Computed values

| Crystal | Space group | System | Method | γ_surf [J/m²] |
|---|---|---|---|---|
| (210) TlBi2O6 surface | P4_2/mnm | - | r2SCAN meta-GGA | 0.83 |
| Ru4Ir3 | P63/m | (11-20) surface | r2SCAN meta-GGA | 3.26 |
| (001) Ti4TaMo surface | C2/m | - | r2SCAN meta-GGA | 2.28 |
| (20-5) KCu3Sb2 surface | C2/m | - | r2SCAN meta-GGA | 0.41 |
| (20-21) ordered Hf2Ga0.5Al0.5C surface | P-6m2 | - | r2SCAN meta-GGA | 2.08 |
| (110) rock-salt GaTe surface | Fm-3m | - | r2SCAN meta-GGA | 0.28 |
| (10-1) Ba4ZnSn11O16 surface | Pm | - | r2SCAN meta-GGA | 0.38 |
| (131) La2Pd4Zn5 surface | Fmmm | - | RPBE | 0.83 |
| Mn4Fe2Ga3 | P-3m1 | (11-20) surface | r2SCAN meta-GGA | 1.46 |
| LaO(O2) | Cmcm | (010) surface | r2SCAN meta-GGA | 0.32 |
| Rb2NaMoCl6 | Fm-3m | (210) surface | r²SCAN+U+rVV10 | 0.37 |
| (111) PrPt2 surface | Fd-3m | - | r2SCAN meta-GGA | 1.49 |
| (103) Dy3Sb2Te surface | Immm | - | r²SCAN+rVV10 | 0.73 |
| Ni2TaGa | Fm-3m | (110) surface, no spin | r2SCAN meta-GGA | 2.09 |
| (11-20) ordered GeTe0.5Se0.5 surface | R3m | - | r²SCAN+rVV10 | 0.46 |
| (001) HgGeS surface | Pmmn | - | r²SCAN+rVV10 | 0.26 |
| (-111) Sr7Cu16VSi8Se32 surface | P1 | - | r2SCAN meta-GGA | 0.31 |
| NaBiO2 | C2/c | (110) surface | r2SCAN meta-GGA | 0.37 |
| Cu2SnTe2Se | Imm2 | (031) surface | r²SCAN+rVV10 | 0.45 |
| (101) SrMg24Zn3Ni4O32 surface | I4/mmm | - | r²SCAN+U | 1.41 |
| (101) Zr4PtGa surface | I422 | - | r2SCAN meta-GGA | 1.75 |
| (20-1) Zr8C4O3 surface | C2/m | - | r2SCAN meta-GGA | 1.69 |
| (10-11) Mg2RuZn3 surface | R-3m | - | r2SCAN meta-GGA | 1.32 |
| Pd6CuSb | C2/m | (001) surface | r2SCAN meta-GGA | 1.30 |
| (11-2) La6Ge2SbTe3 surface | C2/m | - | r²SCAN+rVV10 | 0.69 |
| (041) ThNi5Si3 surface | Cmcm | non-spin-polarized | r2SCAN meta-GGA | 2.10 |
| (20-23) Li2CaAu3 surface | P6_3/mmc | - | r2SCAN meta-GGA | 0.79 |
| (21-30) Rb3Mo2Cl9 surface | P6_3/mmc | - | r²SCAN+U+rVV10 | 0.21 |
| (114) GaGe2Bi surface | I-42d | - | r²SCAN+rVV10 | 0.75 |
| LiSc2Os | Fm-3m | (111) surface | r²SCAN+rVV10 | 1.50 |
| (100) ordered MgGeAs1.5P0.5 surface | C2 | - | r2SCAN meta-GGA | 0.82 |
| (01-15) Zn3Cr3O8 surface | R-3m | - | r²SCAN+rVV10 | 1.59 |